Simulation summary

Task: estimate the DFT-r2SCAN result for MnCu3Zn12 (space group P4/mmm).
Answer: G 41.8 GPa, Young's modulus E 111 GPa, lateral contraction ratio ν 0.33, density 8.04 g/cm3, bulk modulus −V(∂P/∂V) 110 GPa and universal elastic anisotropy (A_U) 2.3

Task: estimate the DFT-r2SCAN result for Ba4PdSi3 (space group Pmm2).
Answer: G 14.1 GPa, Young's modulus E 36.7 GPa, lateral contraction ratio ν 0.30, density 4.81 g/cm3, bulk modulus −V(∂P/∂V) 29.6 GPa and universal elastic anisotropy (A_U) 0.57

Task: estimate the DFT-r2SCAN result for Ba5Ta2O9Cl2 (space group P6_3/mmc).
Answer: G 21.5 GPa, Young's modulus E 57.1 GPa, lateral contraction ratio ν 0.33, density 5.45 g/cm3, bulk modulus −V(∂P/∂V) 55.2 GPa and universal elastic anisotropy (A_U) 1.9

Task: estimate the DFT-r2SCAN result for LiSr2Si3 (space group Fddd).
Answer: G 38.0 GPa, Young's modulus E 90.1 GPa, lateral contraction ratio ν 0.19, density 3.07 g/cm3, bulk modulus −V(∂P/∂V) 46.7 GPa and universal elastic anisotropy (A_U) 0.23